| formula | symmetry | theory | per-axis rms displacement of Pd atoms from equilibrium at 298 K [Å] | per-axis rms displacement of Al atoms from equilibrium at 298 K [Å] | per-axis rms displacement of Cr atoms from equilibrium at 298 K [Å] | per-axis rms displacement of O atoms from equilibrium at 298 K [Å] |
|---|---|---|---|---|---|---|
| CrAlPdO₆ | P4₂nm | r2SCAN | 0.045 | 0.059 | 0.054 | 0.065 |